First-principles data

Task: estimate the r2SCAN + spin-orbit coupling result for K2MgSnS4 (space group I-4).
Answer: r2SCAN gap with SOC 3.04 eV

Task: estimate the r2SCAN + spin-orbit coupling result for Sr6N2Po3 (space group I4/mmm).
Answer: r2SCAN gap with SOC 0.83 eV

Q: What does r2SCAN + spin-orbit coupling give for Ca1 O4 Rh2 (space group Fd-3m)?
A: The r2SCAN gap with SOC is 1.61 eV.

Task: estimate the r2SCAN + spin-orbit coupling result for SrI2-type calcium chloride.
Answer: r2SCAN gap with SOC 6.13 eV
As measured, CaCl2 (Pnnm) has a band gap of 10.5 eV (single crystal, XPS and quantum yield).

Task: estimate the r2SCAN + spin-orbit coupling result for LiBF4 (space group P3121).
Answer: r2SCAN gap with SOC 9.41 eV

Q: What does r2SCAN + spin-orbit coupling give for Mo2 Se2 Te4 W1 (space group P-6m2)?
A: The r2SCAN gap with SOC is 0.48 eV.

Task: estimate the r2SCAN + spin-orbit coupling result for Cs1 F2 Li1 (space group C2/c).
Answer: r2SCAN gap with SOC 7.39 eV

Task: estimate the r2SCAN + spin-orbit coupling result for O3 Pt1 Sr2 (space group Immm).
Answer: r2SCAN gap with SOC 0.65 eV

Task: estimate the r2SCAN + spin-orbit coupling result for FrRbS2 (space group Imm2).
Answer: r2SCAN gap with SOC 1.87 eV

Task: estimate the r2SCAN + spin-orbit coupling result for CuN3 (copper(I) azide) (space group I41/amd).
Answer: r2SCAN gap with SOC 1.09 eV
As measured, CuN3 (I41/a) has a band gap of 4.17 eV.

Q: What does r2SCAN + spin-orbit coupling give for beta-BaZn2P2?
A: The r2SCAN gap with SOC is 0.13 eV.

Task: estimate the r2SCAN + spin-orbit coupling result for Sr2Pa2O5Se2 (space group I4/mmm).
Answer: r2SCAN gap with SOC 1.73 eV

Task: estimate the r2SCAN + spin-orbit coupling result for Ba4 S1 Se3 (space group R-3m).
Answer: r2SCAN gap with SOC 2.25 eV

Task: estimate the r2SCAN + spin-orbit coupling result for K2Pb(SeO4)2 (space group R-3m).
Answer: r2SCAN gap with SOC 3.97 eV

Task: estimate the r2SCAN + spin-orbit coupling result for Ac1 Al1 S4 Sr1 (space group P21/m).
Answer: r2SCAN gap with SOC 2.39 eV

Task: estimate the r2SCAN + spin-orbit coupling result for In1 Sc1 Sr2 Te5 (space group Cmc21).
Answer: r2SCAN gap with SOC 0.97 eV

Task: estimate the r2SCAN + spin-orbit coupling result for monoclinic aluminum niobate (space group C2/m).
Answer: r2SCAN gap with SOC 3.55 eV

Q: What does r2SCAN + spin-orbit coupling give for BiHfZrO6 (space group Cmm2)?
A: The r2SCAN gap with SOC is 0.66 eV.

Task: estimate the r2SCAN + spin-orbit coupling result for Ba2 Ca1 Ga2 P4 (space group C2/m).
Answer: r2SCAN gap with SOC 0.49 eV

Q: What does r2SCAN + spin-orbit coupling give for AgSbSe2 (silver antimony selenide) (space group C2/c)?
A: The r2SCAN gap with SOC is 0.15 eV.
When AgSbSe2 (Fm-3m) is measured, the band gap is 0.58 eV (298 K).

Q: What does r2SCAN + spin-orbit coupling give for CsVF6 (cesium hexafluorovanadate(V)) (space group R-3m)?
A: The r2SCAN gap with SOC is 3.59 eV.

Q: What does r2SCAN + spin-orbit coupling give for Ca1 Cl6 La1 Tl1 (space group P-31c)?
A: The r2SCAN gap with SOC is 4.14 eV.

Q: What does r2SCAN + spin-orbit coupling give for Cs1 H2 I1 (space group Pmmn)?
A: The r2SCAN gap with SOC is 4.53 eV.

Task: estimate the r2SCAN + spin-orbit coupling result for CdC7H2O6·3H2O (space group P1).
Answer: r2SCAN gap with SOC 3.21 eV